uncovered (110) face of molybdenum, surface Mo atom (bonded to H and 10 Mo, and to 2 C of the adsorbate; 0.1 Å above the adsorbate-free surface's top heavy atom) beside reacted GaEt3 (split into C4H10Ga (on Mo) and C2H5 (on Mo)), surface coverage 0.89 nm⁻²
functional: RPBE ΔSCF on r2SCAN+rVV10 geometries
remark: its lab check passed, but had no case like this; other products may be lower
molybdenum 3d5/2 electron binding energy below the Fermi level after calibration against a single experimental peak: 227.85 eV
Mo 3d5/2 CLS relative to the substrate component: -0.05 eV